r²SCAN+rVV10//rev-vdW-DF2 run on surface reaction SiH3CH3* → CH3* + SiH3* over Si-terminated C54-phase TiSi2(111) pre-covered by 8.8 Si atoms per square nanometre, 1.36 nm² surface supercell (remark: not checked against measurements) finished: ΔE_rxn (species adsorbed separately) = -0.77 eV
RPBE//rev-vdW-DF2 run on CH2CCHCCH* dissociation to CHCCHCCH* + H* at the (100) surface of iridium (remark: not checked against measurements) finished: ΔE_rxn (species adsorbed separately) = 0.02 eV
r²SCAN+rVV10 run on Ta(110) bearing 0.8 terrace Cl per nm², etch step *Ta + *Cl → TaCl(g) (the Ta is an adatom, and takes Cl from the terrace), surface unit cell of 1.23 nm² (remark: not checked against measurements) finished: ΔE_r for forming the adsorbed products, before they desorb = 0.61 eV, ΔE_r to the lowest-energy adsorbed product found = 0.48 eV
RPBE//r²SCAN+rVV10 run on Cl-terminated Si0.5Ge0.5(100)-(2×1) surface with one Cl per dimer atom, etch step H(g) → H (on its neighbour Si), with the surface's Ge-Si parted (the first reaction of H• near the Ge-Si dimer bond of (*Si)2(*SiCl)GeCl), near the site: one Si atom starts bonded to Cl at 2.04, Ge at 2.38, Ge at 2.39, Ge at 2.46 Å, 1.22 nm² cell (remark: not checked against measurements; its electronic state is in doubt; one random arrangement of the alloy) finished: ΔE_rxn (separated reactants → product) = -0.92 eV